second activated complex formed when an aqueous OH⁻ ion cleaves the germanium–oxygen bond of the GeO2 model compound Ge(OH)3-OGe(OH)3, no further explicit waters, etchant at 1 mol/L, associative path; at this point: Ge-O breaks by ωB97M-V/SMD//B3LYP-D4 → bond order (Wiberg) of the Ge–O linkage to the departing fragment 0.14, intrinsic atomic orbital partial charge on the central germanium atom 1.74 e, net atomic charge of the leaving O from IAO population analysis -1.05 e
H2O + Ge(OH)3-OGe(OH)3 (GeO2 cluster model) in water, fourth transition state of Ge-O bond cleavage, 6 further explicit waters, in pure water, associative path; at this point: Ge-O breaks by ωB97M-V/SMD//B3LYP-D4 → bond order (Wiberg) of the Ge–O linkage to the departing fragment 0.20, intrinsic atomic orbital partial charge on the central germanium atom 1.74 e, net atomic charge of the leaving O from IAO population analysis -0.83 e
IM2 (aqueous Ge–O cleavage by HF2⁻, Ge(OGeH3)(OH)2-OGeH3 cluster model of GeO2), 3 further explicit waters, etchant at 1 mol/L, associative path; at this point: adduct by ωB97M-V/SMD//B3LYP-D4 → bond order (Wiberg) of the Ge–O linkage to the departing fragment 0.41, intrinsic atomic orbital partial charge on the central germanium atom 1.75 e, net atomic charge of the leaving O from IAO population analysis -0.80 e, Wiberg index of the Ge–F bond just formed 0.50